Calculated properties

* ordinary-density a-SiO2 constructed with a bond-switching algorithm, reaction Si-O + HCl → Si-Cl + H-O of one molecule with one Si-O bond, in the pre-reactive complex for attack at Si in 4-fold O coordination, at a typical 1.62 Å bond to a leaving O that links 2 Si at an angle of 127°: r²SCAN+rVV10 (remark: the glass is a bond-switching model) internuclear distance r between the attacked silicon and the leaving oxygen 1.64 Å, d(Si–Cl) between the attacked atom and the Cl from the molecule 4.09 Å, internuclear distance r from the transferred H to the Cl of the attacking molecule 1.30 Å, leaving O–transferred H separation 1.75 Å
* a single Bi adatom on Al(100): r²SCAN+rVV10 (remark: this method missed its lab check on barriers) ΔE_hop, easy direction 0.671 eV
* non-crystalline In-Ga oxide of metal composition In:Ga = 2:1, O atom (of a hydroxyl; neighbours In at 2.13 Å (which has 5 O), In at 2.14 Å (6 O); H at 0.977 Å; 0.98 Å from the defect) at interstitial H (charge +1; as a hydroxyl; nearest metals In at 2.6 Å, In at 2.8 Å, In at 2.8 Å, Ga at 3.3 Å and In at 3.6 Å), smeared by 1 eV, energy axis anchored to the peak position measured for ZnO: r²SCAN with a full core hole (remark: such values missed their lab check; a learned potential made the glass) onset energy of the oxygen K-edge NEXAFS spectrum at the 0.25 Mb level 532.59 eV, spectral centroid E_c of the oxygen K-edge absorption in the range 528 to 548 eV 539.37 eV, location of the 1st of 5 maxima in the O K-edge absorption cross-section 533.6 eV, position of the 2nd of 5 oxygen K-edge absorption peaks 536.5 eV, O K-edge absorption peak energy (3rd of 5 peaks) 537.8 eV, O K-edge XANES peak energy (peak 4 of 5) 539.2 eV
* amorphous In-Ga oxide (In:Ga = 3:1), In atom (bonded to 6 O; 3.09 Å from the defect) at interstitial H (charge -1; as H on metal; nearest metals In at 1.8 Å, In at 1.9 Å, In at 3.0 Å, In at 3.1 Å and In at 3.1 Å): r2SCAN (remark: such values missed their lab check, which had only other elements; a learned potential made the glass; usually not the lowest form at this charge) nuclear quadrupole interaction constant C_Q(¹¹⁵In) 304 MHz, asymmetry parameter of the nuclear quadrupole interaction 0.15
* thermal CoSi2 ALD sequence Co(tmeda)Cl2/purge/SiH4/purge/H2/purge on Co/Si-terminated CoSi2(110), doses: 10 Pa for 2 s then 100 Pa for 10 s then 100 Pa for 10 s, with 5 s purges, tmeda: tetramethylethylenediamine: a mean-field microkinetic model on r²SCAN+rVV10//rev-vdW-DF2 (worse than guessing on published processes) (remark: this model missed its lab check; growth from the precursor alone may be false; the model has no sink for the precursor's carbon, so any that stays limits growth; some by-products' volatility is assumed; saturation is unsure, as dense layers rebuild the surface; self-limited growth) net Co GPC at 400 °C 6.5 atoms/nm², net Si GPC at 400 °C 13 atoms/nm²
* gaseous LaCp2(SH), name: bis(cyclopentadienyl)(sulfanyl)lanthanum: binary-encounter-Bethe (BEB) theory on Hartree-Fock orbitals with an ωB97M-V threshold (remark: not checked against measurements) ⟨σ_ion v⟩ for Maxwellian electrons at kT_e = 2 eV 1.7e-15 m³/s, ⟨σ_ion v⟩ for Maxwellian electrons at kT_e = 3 eV 1e-14 m³/s, ⟨σ_ion v⟩ for Maxwellian electrons at kT_e = 5 eV 5.4e-14 m³/s, ⟨σ_ion v⟩ for Maxwellian electrons at kT_e = 10 eV 2.4e-13 m³/s
* non-crystalline In-Zn oxide of metal composition In:Zn = 1:5, O atom (bonded to 1 In and 3 Zn; 3.18 Å from the defect) at an O vacancy holding one H (charge +1; as H on metal; the missing O was bonded to 2 In and 1 Zn; nearest metals Zn at 2.0 Å, In at 2.1 Å, In at 2.5 Å, Zn at 2.8 Å and Zn at 3.2 Å): r2SCAN (remark: not checked against measurements; a learned potential made the glass; without the cell's charged background, about 0.2 eV higher per unit of positive charge; with the core hole its sign may differ) initial-state O 1s binding energy relative to the average for oxygen in the defect-free film -0.48 eV, initial-state ΔBE(O 1s) vs. the same atom without the defect 0.09 eV
* oxygen vacancy near the HfSiO4/Si(001) interface, d = 0.7 Å into a-HfSiO4 from the lower Si(001) interface (interface 2), site bonded to 2×Hf + 1×Si: HSE06 (remark: one site in one model; shallow levels aren't counted; a lower structure may be missing) thermodynamically stable charge state with the Fermi level at the Si valence band maximum 2 e, defect charge state with the Fermi level at the Si conduction band edge 0.00 e